First-principles data

CCSD(T)//ωB97X-D3(BJ) predicts that the reaction Mo(CO)2(NH3)(g) + e⁻ → Mo(CO)(NH3)⁻(g) + CO⁺(g) + e⁻ (remark: not checked against measurements; some of this molecule's thresholds have a large triples correction; a ground state's spin is unsure) has a thermochemical threshold energy at 0 K of 15.26 eV.